Q: What does HSE06 give for Ti on Al's site in CaAl2SiO6 [Cc] (site 4a at 0.3 0.4 0.97)?
A: The transition level above valence band (+1/0) is 4.77 eV and the transition level below conduction band (+1/0) is 1.87 eV.

Q: What does r2SCAN with HSE06 band edges give for a Ge antisite on the Mg site in MgGeP$_{2}$ [I-42d, No. 122]?
A: The transition level above valence band (+2/+1) is 1.03 eV, the transition level below conduction band (+2/+1) is 1.08 eV, the transition level above valence band (+1/0) is 1.31 eV and the transition level below conduction band (+1/0) is 0.80 eV.

Q: What does HSE06 give for a vacant O site in Ba$_{2}$SrSeO$_{6}$ [Fm-3m, No. 225] (remark: further charges may be stable)?
A: The transition level above valence band (+2/+1) is 2.35 eV, the transition level below conduction band (+2/+1) is 2.21 eV, the transition level above valence band (+1/0) is 2.36 eV and the transition level below conduction band (+1/0) is 2.20 eV.

Q: What does HSE06 give for a substitutional In impurity at the Si site in orthorhombic Ru$_{2}$Si$_{3}$ (site 8d at 0.13 0.4 0.4)?
A: The transition level above valence band (0/-1) is 0.00 eV and the transition level below conduction band (0/-1) is 1.09 eV.